With EAM (force field), we obtain for Pd3Co3Fe2 [Fmmm, #69] a lowest optical phonon at the zone centre (negative if imaginary) of 67.81 cm⁻¹.